DFT results

Calculations on the fcc Rh(111) / Ti-terminated C49 TiSi2(010) junction (listed from the bottom up, matched at 12:6 surface cells, strained by up to 1.8%, each crystal's close-packed rows turned from the last one's by 14°) with PBEsol (remark: the same calculation in r2SCAN missed its lab check; an idealized interface) yield a work of adhesion between the lower Rh and the upper TiSi2 of 4.51 J/m^2.
With PBEsol, we obtain for the N-terminated rock-salt TaN(111) / C11b MoSi2(110) junction (listed bottom to top, common cell with 7:3 surface unit cells, peak strain 2.6%, successive crystals' close-packed directions rotated 19°) (remark: the same calculation in r2SCAN missed its lab check; an idealized interface; a layer is distorted or partly rebuilt; this functional has a lower form; counted to the lower form of the bare face) a work of adhesion (W_adh) between the lower TaN slab and the upper MoSi2 slab of 1.21 J/m^2.
Calculations on the L12 Al3Sc(111) / 4 atomic planes of Mo2N (fcc metal with ordered N in half of its octahedral holes)(001) / L12 Al3Sc(111) junction (listed from the bottom up, matched at 3:5:3 surface cells, strained by up to 2.6%, close-packed rows parallel, the two leads twinned) with r²SCAN (remark: this method missed its lab check; an idealized interface) yield a work of adhesion between Mo2N and upper Al3Sc of 2.46 J/m^2.
Calculations on the all-(111) fcc Al/rock-salt TaN/fcc Al junction with 7 atomic planes of N-terminated TaN (stack listed bottom to top, 16:13:16 surface unit cells, maximum strain 0.5%, twist between close-packed rows of successive crystals 14° then 14°, leads aligned) with PBEsol (remark: the same calculation in r2SCAN missed its lab check; an idealized interface; a layer is distorted or partly rebuilt; this functional has a lower form; counted to the lower form of the bare face) yield a work of adhesion of the interface between the lower Al and the TaN layer of 1.68 J/m^2.